{"formula": "Ta4NbGa3", "sg": "I4/mmm", "xc": "hybrid DFT (HSE06)", "calculated E_gap [eV]": 0.00}